## K2Pd3Ag (R-3m)
r2SCAN meta-GGA results
imaginary part of the dielectric constant due to interband transitions at 0.5 eV: 12
imaginary part of the dielectric constant due to interband transitions at 0.75 eV: 8.1
imaginary part of the dielectric constant due to interband transitions at 1 eV: 9.0
imaginary part of the dielectric constant due to interband transitions at 1.25 eV: 14
imaginary part of the dielectric constant due to interband transitions at 1.5 eV: 20
imaginary part of the dielectric constant due to interband transitions at 2 eV: 15

## Fe2MnAl (F-43m)
r2SCAN meta-GGA results
remark: metallic, and in good metals electrons carry most of the heat
Pugh's ductility index (B/G): 2.25
speed of sound (longitudinal): 6.16 km s⁻¹
shear-wave speed cs: 3.26 km s⁻¹
Debye velocity: 3.64 km s⁻¹
Debye temperature: 466 K
minimum lattice thermal conductivity κ_min: 1.3 W m⁻¹ K⁻¹

## BaZrBr6 (C2/m)
r2SCAN+rVV10 results
calculated bandgap: 2.79 eV

## GdRh4Cd (F-43m)
r2SCAN meta-GGA results
spontaneous magnetization: 0.80 T
spin polarization at EF: 20 %